## As$_2$InPd$_7$ (space group I4/mmm, tetragonal)
r2SCAN+rVV10 results
bulk modulus: 162 GPa

## GaInTe$_4$Zn (space group I$\bar{4}$, tetragonal)
r2SCANh results
electronic part of the relative permittivity (ε$_{el}$): 8.22
wavenumber of the lowest optical phonon at the Γ point: 57 cm⁻¹
highest Γ-point phonon frequency including LO–TO splitting: 222 cm⁻¹

## BiDyNi (space group F$\bar{4}$3m, cubic)
r2SCAN results
cell volume per atom: 22.1 Å³ per atom

## Ti6In2O (space group C2/m)
r2SCAN results
energy width of the hyperbolic regime: 0.00 eV
C*$_{ab}$: 4
L* colour parameter: 76.5
a* (redness/greenness): 1
color coordinate b*: 4
smallest eigenvalue of the plasma frequency tensor: 1.39 eV

## Zr4In2N (space group I41/amd)
r2SCAN results
transport spin polarization (negative if minority spins dominate): 0.00 %
minimum plasma frequency over all directions: 1.81 eV
maximum directional plasma frequency ω$_p$,max: 2.08 eV
resistivity–MFP product: 37.7 10⁻¹⁶ Ω m²
product of bulk resistivity and mean free path along the most favourable axis: 31.8 10⁻¹⁶ Ω m²
resistivity scaling figure of merit ρ$_0$ × λ (worst axis): 41.6 10⁻¹⁶ Ω m²

## CN$_4$Th$_2$ (space group P$\bar{3}$m1, trigonal), temperature: 300
r2SCAN results
lattice thermal conductivity κ$_L$ in the c direction at 300 K from the phonon BTE with the r2SCAN functional: 3.84 W/(m K)
lattice thermal conductivity enhancement on isotopic purification at 300 K (r2SCAN): 0.03 %

## Lu3GaO6 (space group R-3)
r2SCAN results
heat of formation: -3.40 eV per atom

## AlPdSc$_2$(331) slab (space group Fm$\bar{3}$m, cubic)
r2SCAN results
work function: 3.62 eV

## Ga$_3$InN$_4$ (space group P$\bar{4}$3m, cubic)
HSE06, with r2SCAN's spin-orbit correction results
computed photodiode band gap: 2.14 eV

## Ni3Si (space group Pm-3n), (111) surface, no spin
r2SCAN results
surface energy per unit area: 1.54 J/m^2

## AgSb$_3$Sn$_2$ (space group Cc, monoclinic)
r2SCAN results
magnetization M: 0.00 μB/atom

## GaLuO$_3$ (space group P6$_3$cm, hexagonal)
r2SCAN+rVV10, an upper bound results
polar well depth: 4.2 meV per atom
ferroelectric switching barrier: 4.2 meV per atom

## O$_6$SbScZn$_2$(0001) slab (space group R3, rhombohedral)
r2SCAN results
surface energy per unit area: 0.58 J/m^2

## HfTaTc$_2$ (space group Fm$\bar{3}$m, cubic)
r2SCAN results
magnetization M: 0.00 μB/atom

## CdCu$_9$K$_2$O$_{26}$V$_6$ (space group Pm, monoclinic)
r2SCAN+U results
cell volume per atom: 12.3 Å³ per atom

## AgPPd$_5$ (space group P4/mmm, tetragonal)
r2SCAN results
cell volume per atom: 15.3 Å³ per atom